Hf$_3$N$_2$Ta (Cmcm, orthorhombic); r²SCAN; DOS(E$_F$) 0.34 per eV per atom
Sr2Au3In2 (Cmcm); r²SCAN; DOS(E$_F$) 0.41 per eV per atom